Computed values

Q: What does WC give for ZB InP(1 1 0) (18.7 Å thick)?
A: The calculated band gap is 0.90 eV.
As measured, bulk InP (cubic (-43m), F-43m) has a band gap of 1.35 eV.

Task: estimate the GGA-PBEsol result for an ultrathin sheet of SnPtS₄.
Answer: ionization energy 6.12 eV